DFT results

Crystal & Space group & Method & Result \\
\hline
AgCuHgSnTe4 & I-4 & r2SCAN+rVV10 & density 6.61 g/cm³; energy above competing phases 10 meV/atom; cohesive energy 2.85 eV/atom; states at Fermi level 0.02 per eV per atom \\
Se5S & C2 & HSE06 & computed band gap 1.80 eV \\
Cu2Ge2O7Sr & Pnma & r2SCAN+U & density 5.00 g/cm³ \\
Au7Pd5 & P2/m & r2SCAN & magnetic moment 0.00 μB per atom \\
Mn3O12SnTi2 & Cmm2 & r2SCANh & volume 10.0 Å³ per atom \\
As2PbPo4 & C2/m & r2SCAN+rVV10 & formation energy 0.00 eV per atom \\
Cs6Cu2Si2Te7Se & Pm & r2SCAN & density 4.30 g/cm³; energy above competing phases 43 meV/atom; cohesive energy 3.03 eV/atom \\
Ag2HgO12ThTi4 & Immm & r2SCANh & computed least direct gap 1.84 eV; computed band gap with spin-orbit coupling 1.82 eV; density 7.57 g/cm³; energy above competing phases 49 meV/atom \\